Computed values

When a (001) surface slab of intermetallic Pd2Au5Ag2 (thickness ≈ 8 Å, indices referred to the ordered cell, Hg substituted for the outermost Au) is calculated with PBEsol, the near-Fermi-level density of states (DOS, window half-width ≈ 0.2 eV) is 0.311 states/eV per atom. We ran PBEsol on intermetallic NbVMo3 (Cmcm) and found that its near-Fermi-level density of states (DOS, window half-width ≈ 0.2 eV) is 0.549 states/eV per atom. We ran PBEsol on intermetallic Ca5Pd2 (001) (C2/c) (3.8 Å slab) and found that its near-Fermi-level density of states (DOS, window half-width ≈ 0.2 eV) is 0.532 states/eV per atom. We ran r2SCAN+D3(BJ)+SOC on intermetallic MgHfPtZn (F-43m) and found that its near-Fermi-level density of states (DOS, window half-width ≈ 0.2 eV) is 0.420 states/eV per atom and its average Fermi velocity is 4.235 10⁵ m/s. We ran r2SCAN on a (110) surface slab of W3GeSi5 (around 9 angstroms thick, outermost germanium swapped out for platinum) and found that its near-Fermi-level density of states (DOS, window half-width ≈ 0.2 eV) is 0.429 states/eV per atom. We ran HSE06 on intermetallic ScRu2CoGa4 (11-20) (R-3m) (8.5 Å slab) and found that its near-Fermi-level density of states (DOS, window half-width ≈ 0.2 eV) is 0.441 states/eV per atom. When V4GeSiN2 (P-6m2) is calculated with r2SCAN, the near-Fermi-level density of states (DOS, window half-width ≈ 0.2 eV) is 0.815 states/eV per atom. We ran r2SCAN on a (100) surface slab of Hf3Si (hafnium silicide) (around 11 angstroms thick, outermost hafnium swapped out for zirconium) and found that its near-Fermi-level density of states (DOS, window half-width ≈ 0.2 eV) is 0.805 states/eV per atom. When a sheet of ZrV2SnSe8 (C2) (2 layers) is calculated with rVV10, the near-Fermi-level density of states (DOS, window half-width ≈ 0.2 eV) is 0.380 states/eV per atom, the spin polarization ratio near the Fermi energy is 48.48 % and the largest atomic spin magnetic moment is 0.866 Bohr magnetons. We ran r2SCAN+rVV10 on intermetallic Y4PdNi (001) (C2/c) (7.7 Å slab) and found that its near-Fermi-level density of states (DOS, window half-width ≈ 0.2 eV) is 1.137 states/eV per atom. We ran LDA on intermetallic Nb4Au (001) (C2/m) (5.4 Å slab) and found that its near-Fermi-level density of states (DOS, window half-width ≈ 0.2 eV) is 1.226 states/eV per atom. We ran HSE06 on a (100) surface slab of LuFe4Ge2 (lutetium iron germanide) (around 10 angstroms thick, outermost germanium swapped out for silicon) and found that its near-Fermi-level density of states (DOS, window half-width ≈ 0.2 eV) is 0.387 states/eV per atom, its spin polarization ratio near the Fermi energy is -10.27 % and its largest atomic spin magnetic moment is 3.016 Bohr magnetons.